Computed values

formula & symmetry & case & theory & remark & result \\
\hline
β-trisilicon tetranitride & P6$_3$/m & N-site vacancy, on the N site with 3 Si neighbours at a mean 1.73 Å, net spin 0 μB at charge +1 and 1 μB at charge 0 & HSE06 + one-dimensional multiphonon theory & the carrier changes its orbital on the way; depends on where the coupling is taken; such values missed their lab check badly, and real capture can be far faster & direct multiphonon capture cross-section at 300 K (hole capture at charge 0) 3.9e-24 cm²; direct multiphonon capture cross-section at 150 K (hole capture at charge 0) 1.4e-24 cm²; direct multiphonon capture cross-section at 450 K (hole capture at charge 0) 1.5e-23 cm²; direct multiphonon capture coefficient at 300 K (hole capture at charge 0) 4.5e-17 cm³/s; activation energy of the capture cross-section near 300 K (hole capture at charge 0) 0.07 eV \\
monoclinic HfO2 & P21/c & C on O's site next to interstitial H, on the O site with 3 Hf neighbours at a mean 2.08 Å, net spin 1 μB at charge +2 and 0 μB at charge +1 & HISS + one-dimensional multiphonon theory with HSE06 coupling & it has rearranged away from the named sites; one charge is never the lowest (negative U); the host also self-traps holes; such values missed their lab check badly, and real capture can be far faster & direct multiphonon capture cross-section at 300 K (hole capture at charge +1) 1e-24 cm² \\